o-hafnium oxide (Pca21), C-on-O substitution (C(O)), charge +3, spin 1/2, on the O site with 4 Hf at a mean 2.18 Å, about C1 symmetry, nucleus: O with 4 Hf at 2.11 to 2.33 Å, 2.71 Å from the atom with the most spin by PBEsol on HSE06 geometries (remark: the electron may be partly the host's own) → isotropic ¹⁷O hyperfine coupling a -17.3 MHz, axial ¹⁷O hyperfine coupling b (A∥ = a + 2b) -6.03 MHz, quadrupole coupling eQVzz/h of ¹⁷O -0.79 MHz, net spin on the atom (in its Voronoi cell) 0.043 electrons
α-quartz silica (P3221), Y-on-Si substitution (Y(Si)), charge 0, spin 1/2, about C1 symmetry, nucleus: O with 1 Si at 1.58 Å and 1 Y at 2.07 Å, 2.83 Å from the atom with the most spin by r²SCAN on HSE06 geometries (remark: in a test radical the isotropic part was over 25% off the all-electron value) → isotropic ¹⁷O hyperfine coupling a -14.1 MHz, axial ¹⁷O hyperfine coupling b (A∥ = a + 2b) -8.44 MHz